Computed values

| formula | space group | system | functional | result |
|---|---|---|---|---|
| Fe3CoPtNi7 | Pmmm, No. 47 | - | EAM (force field) | bulk modulus 168 GPa |
| HfZrNi2Si4 | P4mm, No. 99 | at 2 gigapascals | DFT-PBEsol | N(E) within ~0.2 eV of E_F 0.603 states/eV per atom |